Simulation summary

[PET-OMAD-S (machine-learned potential)] monoclinic PdAu4In (#12), neutral In vacancy defect, 36-atom cell, from the pure elements: energy of formation = 1.4 eV
[SevenNet-0 (machine-learned potential)] monoclinic Ba3Ga4Si2 (#12), neutral Si vacancy defect, 27-atom cell, from the pure elements: energy of formation = 1.0 eV
[r2SCAN+D3(BJ)] Hf3S4Te2 (P-3m1), neutral S vacancy (site 2 of 2), 36-atom cell, from the pure elements: energy of formation = 4.9 eV
[SevenNet-0 (machine-learned potential)] orthorhombic Ag5In2Sn (#47), neutral Ag vacancy defect (site 3 of 4), 32-atom cell, from the pure elements: energy of formation = 0.2 eV
[hybrid DFT (HSE06)] tetragonal Fe4TiSi3 (#123), neutral antisite Si on the Ti sublattice, 32-atom cell, from the pure elements (remark: doubtful: it includes the strain energy of another functional's geometry): energy of formation = 1.6 eV
[hybrid DFT (HSE06)] monoclinic ordered Sn0.1875Ge0.4375Si0.375 (#8), neutral antisite Si on the Ge sublattice (site 1 of 7), 48-atom cell, from the pure elements (remark: doubtful: it includes the strain energy of another functional's geometry): energy of formation = 0.1 eV
[DFT (r2SCAN)] orthorhombic ZrTaW14 (#65), neutral W vacancy defect (site 6 of 6), 32-atom cell, from the pure elements: energy of formation = 3.7 eV
[DFT (PBEsol)] monoclinic HfTiMo2N2 (#6), neutral B in an interstitial position, 24-atom cell, from the pure elements: energy of formation = 0.6 eV